compound; symmetry; case; method; remark; result
monoclinic ZrO2; P21/c; Tc on Zr's site, charge +1, spin 1, about C1 symmetry, nucleus: O with 1 Tc at 1.97 Å and 2 Zr at 2.13 to 2.17 Å, 1.97 Å from the atom with the most spin; r2SCAN on HSE06 geometries; -; "electric quadrupole interaction constant eQV_zz/h of O-17 -4.78 MHz; site spin magnetisation (Voronoi-cell integration) 0.118 electrons"
monoclinic HfO₂; -; scandium incorporated on the hafnium sublattice complexed with tin incorporated on the hafnium sublattice, charge 0, spin 1/2, about C1 symmetry, nucleus: O with 3 Hf at 2.04 to 2.19 Å, 2.69 Å from the atom with the most spin; HSE06; the sign means little, as η is near 1; "electric quadrupole interaction constant eQV_zz/h of O-17 -1.49 MHz; asymmetry parameter of the electric-field-gradient (EFG) tensor 0.97"
corundum (Al₂O₃); -; chlorine incorporated on the oxygen sublattice complexed with germanium incorporated on the aluminum sublattice, charge -1, spin 1/2, about C1 symmetry, nucleus: O with 3 Al at 1.78 to 1.88 Å, 2.84 Å from the atom with the most spin; r2SCAN on HSE06 geometries; -; "electric quadrupole interaction constant eQV_zz/h of O-17 3.36 MHz; site spin magnetisation (Voronoi-cell integration) 0.039 electrons"
α-quartz SiO₂; -; sulfur incorporated on the oxygen sublattice complexed with interstitial fluorine, charge 0, spin 1/2, about C1 symmetry, nucleus: O with 2 Si at 1.61 to 1.62 Å, 3.19 Å from the atom with the most spin; r2SCAN on HSE06 geometries; -; "electric quadrupole interaction constant eQV_zz/h of O-17 -5.20 MHz; site spin magnetisation (Voronoi-cell integration) 0.014 electrons"
ordered Hf₀.₅Zr₀.₅O₂; Pc; gallium incorporated on the hafnium sublattice complexed with the oxygen vacancy, polar orthorhombic phase, Hf and Zr in alternate (001) planes, charge +2, spin 1/2, on the O site with 2 Hf and 1 Zr at a mean 2.11 Å, about C1 symmetry, nucleus: O with 1 Ga at 2.01 Å, 1 Zr at 2.32 Å and 1 Hf at 2.41 Å, with the most spin; r2SCAN on HSE06 geometries; -; "electric quadrupole interaction constant eQV_zz/h of O-17 -12.1 MHz; site spin magnetisation (Voronoi-cell integration) 0.789 electrons"
zircon-type HfSiO₄; -; titanium incorporated on the hafnium sublattice complexed with the oxygen vacancy, charge -2, spin 1, about Cs symmetry, nucleus: O with 1 Si at 1.61 Å, 1 Hf at 2.06 Å and 1 Ti at 2.27 Å, 2.27 Å from the atom with the most spin, mean of 2 alike; r2SCAN on HSE06 geometries; -; "electric quadrupole interaction constant eQV_zz/h of O-17 -3.07 MHz; site spin magnetisation (Voronoi-cell integration) 0.028 electrons"